Calculated properties

Calculations on B2 MnHg (ε_biax = +3% in the (111) plane) with PBE yield a lattice constant a of 3.361 Å, a density of 11.19 g/cm³, a mean distance to the nearest neighbour of 2.827 Å, a shortest distance from Mn to its first shell of neighbours of 2.827 Å, a longest distance from Mn to its first shell of neighbours of 2.938 Å and a strain normal to the (111) plane of -1.341 %. In the lab, unstrained MnHg (CsCl type, Pm-3m) shows a = 3.314 Å (powder, 291 K, X-ray diffraction).
With rev-vdW-DF2, we obtain for ZnCu2SnO4 (P4mm, #99) (at a pressure of 6 GPa) a lattice constant a of 3.814 Å, a lattice constant c of 6.624 Å, a density of 6.465 g/cm³, a mean distance to the nearest neighbour of 1.988 Å, a shortest distance from Cu to its first shell of neighbours of 1.928 Å and a longest distance from Cu to its first shell of neighbours of 1.935 Å.
With LDA, we obtain for BiFeO3 (R3c, #161) a lattice constant a of 5.379 Å, a lattice constant c of 13.06 Å, a density of 9.523 g/cm³, a mean distance to the nearest neighbour of 2.001 Å, a shortest distance from O to its first shell of neighbours of 1.910 Å and a longest distance from O to its first shell of neighbours of 1.941 Å. Experimentally, it has a = 5.581, c = 13.876 Å (rhombohedral perovskite, powder, calcined at 800 C, multiphase sample, XRD Rietveld) and a density of 8.331 g/cm³ (perovskite, from unit-cell volume).
With PBE+D3(BJ), we obtain for Mo3ReS8 (P-6m2) (+1.5% biaxial strain in the (0001) plane) a lattice constant a of 3.194 Å, a lattice constant c of 23.87 Å, a density of 5.750 g/cm³, a mean distance to the nearest neighbour of 2.405 Å, a shortest distance from Mo to its first shell of neighbours of 2.410 Å and a longest distance from Mo to its first shell of neighbours of 2.411 Å.